Computed values

polar orthorhombic (Pca2_1) ZrO₂, Ce on 12.5% of cation sites, dopants filling adjacent cation planes in turn, planes normal to the polar phase's c axis, σ = 0, Zr₂₈Ce₄O₆₄ simulation cell, monodomain, direction 1 = longest axis, direction 3 = +P defined from the fluorite structure / r²SCAN+rVV10 (remark: not checked against measurements) / elastic constant C44: 82 GPa / elastic constant C55: 76 GPa / elastic constant C66: 111 GPa
TiAl3 in I4/mmm, interstitial O, most stable site, O taken from H2O with release of H2 / RPBE on rescaled r²SCAN geometries (remark: not checked against measurements) / solution energy (without zero-point energy): 0.63 eV / solution energy (with zero-point energy from r2SCAN): 0.40 eV
amorphous In-Zn oxide (In:Zn = 5:1), In atom (bonded to 5 O at 2.05 to 2.26 Å), defect-free, quenched sample 2 / r²SCAN with semicore states (remark: such values missed their lab check, which had only other elements; a learned potential made the glass) / quadrupole coupling C_Q of ¹¹⁵In: -169 MHz
fluorinated wurtzite ZnO(10-10), with 11.9 F per nm², ligand transfer F* + NbCl5 → Cl* + NbFCl4, which hands Cl to a top Zn atom (originally bonded to 4 F and 1 O), 1.34 nm² cell / transition-state theory on rev-vdW-DF2//r²SCAN+rVV10 (remark: r2SCAN+rVV10 missed its lab check on barriers; a higher saddle may lie on the way; a ligand has nearly transferred in the adsorbed state; a lower path may exist; much of the barrier may be the way back from a partly reacted state; the products lie above the transition state; the surface is metastable, as it has a lower form) / log10 of the rate constant of crossing the barrier in s⁻¹ (from the adsorbed state, 150 °C): 10.4 / log10 of the rate constant of crossing the barrier in s⁻¹ (from the adsorbed state, 250 °C): 10.9 / log10 of the rate constant of crossing the barrier in s⁻¹ (from the adsorbed state, 350 °C): 11.1
wurtzite-type AlN with beryllium substituted on 4.17% and silicon on 4.17% of the cation sites, fully relaxed, single Al₄₄Be₂Si₂N₄₈ SQS, single domain / DFT-HSE06 (remark: not checked against measurements) / elastic constant C11: 408 GPa / elastic constant C12: 140 GPa / elastic constant C13: 109 GPa / elastic constant C33: 383 GPa / elastic constant C44: 124 GPa
W substituting for Si at the coincidence interface of Si-terminated CoSi2(111) with β-Si3N4(0001), substituting for Si 0.7 Å from the interface plane, one solute atom per 0.49 nm², matched at 4:1 surface cells, rotated by 0°, Si3N4 strained by -1.2% and -1.2% / DFT-r2SCAN (remark: not checked against measurements; an idealized interface, with no sites tried inside the Si3N4) / segregation energy from a substitutional site in bulk CoSi2 (negative if bound): 0.38 eV
otherwise clean silicon(001)-2×1, strained by +3.0% in-plane, reaction PH2* → PH* + H* (decomposition of an adsorbed fragment; the group's H moves to a surface Si atom that is two bonds from its site, and its P atom bonds to a surface Si atom that is two bonds from its site) at the two atoms of one dimer (Si-PH2 and Si-H), A = 2.51 nm² per surface cell / RPBE//r²SCAN+rVV10 (remark: not checked against measurements; a bare dimer is flat rather than buckled in some state; a structure isn't fully relaxed; its electronic state is in doubt; on this stretched face a flat dimer may be lower) / reaction energy: -0.06 eV
wurtzite GaN in P63mc, Si on Ga's site next to a vacancy of Ga, charge 0, spin 1, about C1 symmetry, nucleus: Ga with 4 N at 1.93 to 1.95 Å, 3.89 Å from the atom with the most spin / DFT-HSE06 (remark: the ground state is unsure; the isotropic part lacks core polarization) / isotropic ⁶⁹Ga hyperfine coupling a: -48.3 MHz / axial ⁶⁹Ga hyperfine coupling b (A∥ = a + 2b): 1.76 MHz
hydroxylated α-cristobalite SiO₂(101) with 4.9 single silanols per nm², after adsorption of 2.5 HF per nm², surface area of 1.63 nm² per cell / r²SCAN+rVV10 / shift of the vacuum level from the unmodified surface (against the potential deep in the slab): 0.53 eV
cubic CoSi₂ in Fm3̄m, no. 225, B at the Si position / RPBE + defect scattering theory (remark: not checked against measurements) / residual resistivity in the dilute limit: 20.4 μΩ cm per at.%
monoclinic HfZrO₄ in Pc, no. 7, O self-interstitial, defect with net charge -2 in the polar orthorhombic polymorph, (001) planes occupied alternately by hafnium and zirconium / DFT-r2SCAN (remark: such values missed their lab check, which had only other elements; the frozen core may make Hf's shifts 10 to 20% too large) / initial-state Hf 4f binding-energy shift from the perfect crystal (one atom 2.1 Å from the defect's centre): -0.48 eV / initial-state Hf 4f binding-energy shift from the perfect crystal (one atom 3.1 Å from the defect's centre): -0.18 eV
gas-phase oxidative addition Ru(Me-amd)2(CO) + H2O → RuH(Me-amd)2(OH)(CO), Me-amd: N,N'-dimethylacetamidinate / ωB97M-V//ωB97X-D3(BJ) / Eckart tunneling factor at the highest transition state (100 °C): 1.2 / Eckart tunneling factor at the highest transition state (200 °C): 1.1 / Eckart tunneling factor at the highest transition state (300 °C): 1.1 / Eckart tunneling factor at the highest transition state (400 °C): 1.1
bare copper(111), reaction Hf(NMe2)4 → C8H23HfN4* + H* (by C-H scission; Hf(NMe2)4 = tetrakis(dimethylamido)hafnium) at a full inhibitor layer of acetic acid (bound by AcOH → C2H3O2* + ½ H2; 6.7 per nm²), less one molecule per cell,, A = 1.48 nm² per cell / optB88-vdW//r²SCAN+rVV10 (remark: not checked against measurements; a product has no bond to the surface, and might desorb) / reaction energy (from the separated reactants to the adsorbed products): -0.01 eV
short-circuited TiN(111)/Hf₀.₅Zr₀.₅O₂(001)/TiN(111) capacitor with a polar Pca2_1 film and Ti-terminated electrodes, 8 cation planes thick, ordered alloy, at +2% biaxial strain, rock-salt TiN strained to fit the film, abrupt single-domain model, polarization counted from cubic fluorite / PBEsol on r²SCAN+rVV10 geometries (remark: the same calculation in HSE06 missed its lab check; a band edge is near the Fermi level in r2SCAN+rVV10, so carriers may spill into the film) / electron barrier (interface that the polarization points away from): 0.64 eV / electron barrier (interface that the polarization points toward): 0.26 eV / hole barrier (interface that the polarization points away from): 3.40 eV / hole barrier (interface that the polarization points toward): 3.78 eV
SiMe3(OEt) adsorbed on bare TiN(100), coverage 0.86 × 10¹⁴ cm⁻², molecular state / vdW-DF2 (remark: the same calculation in r2SCAN+rVV10 missed its lab check) / adsorption energy (negative if bound): -0.74 eV
fifth intermediate in the aqueous cleavage of the Si-O bond of SiF3-OSi(OH)3 (a cluster model of SiO2) by HO2⁻ (keeping its O-O bond), 3 further explicit waters, etchant at 1 mol/L, associative path; at this point: adduct / ωB97M-V/SMD//B3LYP-D4 / Si-O Wiberg bond order (bond to the leaving group): 0.36 / intrinsic atomic orbital charge on the central Si: 1.93 e / intrinsic atomic orbital charge on the leaving O: -0.85 e
amorphous Si2N2O with 1.7 NH2, 3.4 OH and 3.4 NH per nm², surface Si atom (bonded to O and 3 N; 2.1 Å below the surface's top heavy atom) / r²SCAN+rVV10 (remark: one small patch, and a learned potential made the glass; the surface is metastable, as it has a lower form) / bond length Si-O: 1.63 Å / shortest bond length Si-N: 1.70 Å / longest bond length Si-N: 1.77 Å
S on Ge's site in free-standing monolayer GeS (puckered) / rev-vdW-DF2 / most stable charge with Fermi level in mid gap: 0.00 e
cubic ZnS in F4̄3m, no. 216, undissociated screw dislocation, Burgers vector 1/2⟨110⟩, line along ⟨110⟩, core structure: shuffle set, in the middle of a six-membered ring, dipole array with cores 19 Å apart / dielectric-dependent r²SCAN hybrid on r²SCAN geometries (remark: not checked against measurements) / line energy (core and elastic parts): 0.616 eV/Å
gaseous TiCp2Cl, name: chlorobis(cyclopentadienyl)titanium / ωB97M-V without VV10//ωB97X-D3(BJ) / dipole moment: 3.60 D
gaseous SH⁻, singlet, anion of: sulfanyl radical / ωB97X-D3(BJ) / Hirshfeld charge on the S atom: -0.95 e / Hirshfeld charge on the H atom: -0.05 e
rearrangement of a ring-shaped C5 cluster adsorbed on Ir(111) into adsorbed CCCCC, ring-C5: a ring of bare carbon atoms / optB88-vdW//rev-vdW-DF2 (remark: not checked against measurements) / reaction energy (each species adsorbed separately): -1.55 eV
gaseous FeBr(CO), name: bromo(carbonyl)iron / binary-encounter-Bethe (BEB) theory on Hartree-Fock orbitals with an ωB97M-V threshold (remark: not checked against measurements; Hartree-Fock's electronic state may differ from DFT's) / peak total electron-impact ionization cross section: 9.41 Å² / electron energy at the peak of the ionization cross section: 76 eV
two-atom system of uncharged Fe and Se in free space, lowest-lying state found, measured from the free-atom dissociation limit / scalar-relativistic MP2 (remark: not checked against measurements; far from CCSD(T), as second order isn't enough) / interaction energy (1.3 Å apart): 21.58 eV / interaction energy (1.4 Å apart): 12.53 eV